Task: estimate the HSE06-D3//r2SCAN+rVV10 result for HF on a-SiO2 with 2.1 OSiMe3 and 2.1 OH per nm² (coverage 0.69 per nm², intact) (remark: not checked against measurements; distant slab atoms move, so it may depend on the cell's size; one small patch, and a learned potential made the glass; the surface is metastable, as it has a lower form).
Answer: adsorption energy (negative if bound) -0.53 eV

Q: What does PBEsol on HSE06 geometries give for B replacing Si (B(Si)) in β-silicon nitride (charge 0, spin 1/2, about Cs symmetry, nucleus: Si with 4 N at 1.73 to 1.76 Å, 3.25 Å from the atom with the most spin, mean of 2 alike)?
A: The atomic spin population (Voronoi partitioning) is 0.002 electrons.

Q: What does r2SCAN ΔSCF give for an O atom (neighbours Ga at 1.84 Å (which has 3 O), Zn at 1.95 Å (5 O), Zn at 1.98 Å (5 O); 2.53 Å from the defect) at an O vacancy (charge 0; the missing O was bonded to 1 In, 1 Ga and 2 Zn; nearest metals Ga at 1.5 Å, Zn at 1.7 Å, In at 2.3 Å, Zn at 2.6 Å and Zn at 3.3 Å) in amorphous InGaZnO4 (remark: not checked against measurements; a learned potential made the glass)?
A: The O 1s BE shift vs. mean O BE of the defect-free film is -1.00 eV.

Task: estimate the B3LYP-D4/C-PCM with no outer waters result for Bi(OH)2(H2O)4⁺ (aq) (roughly octahedral, singlet).
Answer: internuclear distance between the most positively charged H and the O bonded to it 0.972 Å, zero-point energy 312.6 kJ mol⁻¹ and ligancy of Bi 6